DFT results

With DFT-PBE, we obtain for MgPbSSe [R3m] a formation energy of -0.89 eV/atom.

Calculations on cubic Li3Ge [Fm-3m, cubic] with DFT-PBEsol yield a formation energy of -0.33 eV/atom.

Calculations on cubic SnZr5N8 [F-43m, cubic] with PET-OMat-S (machine-learned potential) yield a formation energy of -1.31 eV/atom.

Calculations on MoW3S8 [Imm2] with WC (remark: doubtful: it includes the strain energy of another functional's geometry) yield a formation energy of -1.07 eV/atom.

With optB88-vdW, we obtain for anti-NiAs-type NbN a formation energy of -1.26 eV/atom. In the lab, NbN (phase not stated) shows a formation enthalpy of -235.1 kJ/mol (298 K).

Calculations on monoclinic MnGeSSe [Pm, monoclinic] with rev-vdW-DF2 yield a formation energy of -0.32 eV/atom.

With DFT-PBE, we obtain for LiNbO3-type MgSiO3 a formation energy of -2.61 eV/atom. Measurements on MgSiO3 (α1) find a formation enthalpy of -1548.9 kJ/mol (298 K).

With DFT-PBEsol, we obtain for trigonal Nb6CN2 [P-31c, trigonal] a formation energy of -0.95 eV/atom.

Calculations on orthorhombic SmLaRh2Pt2 [Imm2, orthorhombic] with MACE-MPA-0 (machine-learned potential) yield a formation energy of -0.92 eV/atom.

With SevenNet-l3i5 (machine-learned potential), we obtain for tetragonal SrHfO3 [P4/mbm, tetragonal] a formation energy of -3.39 eV/atom. In experiments on SrHfO3 (monoclinic), the formation enthalpy is -1827 kJ/mol.

Calculations on tetragonal Gd2Au3In5 [P-4m2, tetragonal] with PBE+U yield a formation energy of -0.31 eV/atom.

Calculations on GeSi2O6 [C222] with DFT-PBEsol yield a formation energy of -2.42 eV/atom.

With r²SCAN+rVV10, we obtain for monoclinic AgCu5Sn2 [Pm, monoclinic] (remark: doubtful: it includes the strain energy of another functional's geometry) a formation energy of 0.04 eV/atom.

With r²SCAN+D3(BJ), we obtain for monoclinic Sb4S3Te3 [C2/m, monoclinic] a formation energy of -0.18 eV/atom.

Calculations on monoclinic Zn3GeO4 [Cm, monoclinic] with DFT (r2SCAN) (remark: doubtful: it includes the strain energy of another functional's geometry) yield a formation energy of -1.42 eV/atom.

Calculations on rhombohedral Ga2TeS [R-3m, rhombohedral] with DFT-PBE yield a formation energy of -0.33 eV/atom.

With PET-OMat-S (machine-learned potential), we obtain for FeAuNi2 [Pmma] a formation energy of 0.04 eV/atom.

Calculations on hexagonal TiV [P-6m2, hexagonal] with MACE-MPA-0 (machine-learned potential) yield a formation energy of 0.20 eV/atom.

Calculations on hexagonal CsNaBeF4 [P63, hexagonal] with SevenNet-0 (machine-learned potential) yield a formation energy of -3.01 eV/atom.

With BLYP, we obtain for rhombohedral AlB3N2P2 [R3m, rhombohedral] (remark: doubtful: it includes the strain energy of another functional's geometry) a formation energy of -0.63 eV/atom.

With r²SCAN+rVV10, we obtain for rutile WO2 [P42/mnm, tetragonal] (remark: doubtful: it includes the strain energy of another functional's geometry) a formation energy of -2.06 eV/atom. In experiments on WO2 (P21/c), the formation enthalpy is -134 kcal/mol.

Calculations on orthorhombic Pb3HfTi2Se9 [Cmmm, orthorhombic] with SevenNet-l3i5 (machine-learned potential) yield a formation energy of -0.71 eV/atom.

With DFT-PBE, we obtain for GeSi7C8 [R3m] a formation energy of -0.18 eV/atom.

With r²SCAN+rVV10, we obtain for CdSnO2 [P-6m2] a formation energy of -1.17 eV/atom.

Calculations on hexagonal Cs3NbAl2B3 [P-62m, hexagonal] with DFT-PBEsol (remark: doubtful: it includes the strain energy of another functional's geometry) yield a formation energy of 0.79 eV/atom.

With SevenNet-0 (machine-learned potential), we obtain for tetragonal CrFeZnGa [P4mm, tetragonal] a formation energy of 0.00 eV/atom.

Calculations on trigonal CSi3 [P3m1, trigonal] with PET-MAD-S 1.6 (machine-learned potential) yield a formation energy of 0.28 eV/atom.

Calculations on rhombohedral InGa2AlO6 [R3, rhombohedral] with DFT-PBEsol yield a formation energy of -2.14 eV/atom.

With DFT (r2SCAN), we obtain for rhombohedral CdZnNI [R3m, rhombohedral] a formation energy of 0.10 eV/atom.

Calculations on orthorhombic TiZr4N5 [Immm, orthorhombic] with vdW-DF-cx (remark: doubtful: it includes the strain energy of another functional's geometry) yield a formation energy of -2.16 eV/atom.

With DFT-PBE, we obtain for trigonal CdBeSeTe [P3m1, trigonal] (remark: doubtful: it includes the strain energy of another functional's geometry) a formation energy of -0.34 eV/atom.

Calculations on monoclinic Mg2Zn3O5 [Cm, monoclinic] with SevenNet-l3i5 (machine-learned potential) yield a formation energy of -1.91 eV/atom.